DFT results

Q: What does r2SCAN give for tetragonal Al5CoHf (P4/mmm, No. 123)?
A: The density of states within about 0.2 eV of the Fermi level is 0.303 states/eV per atom.

Task: estimate the PBEsol result for tetragonal Ni4BSi (P4/mmm, No. 123).
Answer: density of states within about 0.2 eV of the Fermi level 0.330 states/eV per atom